First-principles data

Within DFT (r2SCAN), an O atom (bonded to 3 In and 1 Zn at 1.98 to 2.40 Å) in amorphous InGaZnO4 of low density (5.53 g/cm³) (defect-free, quenched sample 6) (remark: such values missed their lab check; a learned potential made the glass) is found to have a ¹⁷O quadrupole coupling constant (C_Q) of 3.90 MHz and an asymmetry parameter η of the electric field gradient tensor of 0.78.